Calculated properties

harmonic transition-state theory on r²SCAN+rVV10//rev-vdW-DF2 predicts that the reaction CH3C(C)CC(CH)CH2* + O* → CH2C(C)CC(CH)CH2* + OH* on the Ru(10-15) surface (remark: the same calculation in rev-vdW-DF2 missed its lab check on barriers) has a log₁₀(k_1/s⁻¹), forward step, per site with θ = 1 for each adsorbed reactant, T = 200 °C of 2.2, a log₁₀(k_1/s⁻¹), forward step, per site with θ = 1 for each adsorbed reactant, T = 300 °C of 3.9, a log₁₀(k_1/s⁻¹), forward step, per site with θ = 1 for each adsorbed reactant, T = 400 °C of 5.2 and a log10(k_rev/s⁻¹) at 300 °C, per site at unit coverages of 4.0.
harmonic transition-state theory on RPBE//rev-vdW-DF2 predicts that the surface reaction CCHCHC_ads → CHCHC_ads + C_ads over Rh(111) has a log10 of the forward rate constant in s⁻¹ at 200 °C of -3.3, a log10 of the forward rate constant in s⁻¹ at 300 °C of -0.4, a log10 of the forward rate constant in s⁻¹ at 400 °C of 1.6 and a log10(k_rev/s⁻¹) at 300 °C, per site at unit coverages of 4.2.
harmonic transition-state theory on r²SCAN+rVV10//rev-vdW-DF2 predicts that the reaction MoHO2I* + H* → MoO2I* + H2* on Mo(110) (remark: the same calculation in rev-vdW-DF2 missed its lab check on barriers; only an estimate, as no saddle converged) has a log₁₀(k_1/s⁻¹), forward step, per site with θ = 1 for each adsorbed reactant, T = 200 °C of 0.2, a log₁₀(k_1/s⁻¹), forward step, per site with θ = 1 for each adsorbed reactant, T = 300 °C of 2.8 and a log₁₀(k_1/s⁻¹), forward step, per site with θ = 1 for each adsorbed reactant, T = 400 °C of 4.6.